Calculated properties

adsorbed NH3 on clean NiAl(110), intact molecule, surface coverage 1.08 nm^-2 / RPBE / shortest N-Al bond length between adsorbate and surface 2.14 Å